Computed values

Calculations on NO5TaTiV2 (P1) with r2SCAN+U yield a shear elastic modulus of 87 GPa and a Young's modulus (Y) of 226 GPa.

With r2SCAN+rVV10, we obtain for Al2As4CdIn4Se4(110) surface (I-4m2) an ionization energy of 5.0 eV.

With r²SCAN, we obtain for the cobalt vanadium selenide CoV2Se4 (C2/m) (remark: the magnetic order is undecided) a magnetic moment per atom of 0.0 μ_B/atom.

Calculations on Hf3RuOs2 intermetallic (P-3m1) with r²SCAN yield a r2SCAN resistivity of a square wire of width 8 nm at 300 K of 36.2 μΩ·cm.

Calculations on ordered Ga0.75Al1.25O3 (R3) with HSE yield a magnetic moment per atom of 0.0 μ_B/atom.

Calculations on the yttrium cobalt germanide YCo2Ge (Pnma) with r²SCAN yield a volume per atom of 16 Å3/atom.

Calculations on ScNiZnAl intermetallic (F-43m) (spin-orbit: if heavy) with r²SCAN yield a line resistivity at 8 nm linewidth and 300 K (square cross-section, r2SCAN with any spin-orbit coupling correction) of 34.5 μΩ·cm.

Calculations on C4ClSTa5 (P3m1) with GGA-PBEsol yield a magnetic moment per atom of 0.0 μ_B/atom.